First-principles data

Formula; Symmetry; Functional; ω_max(Γ) with LO–TO splitting [cm-1]
Ag2MnGeS4; I-4; r²SCAN, with HSE06's ε∞; 401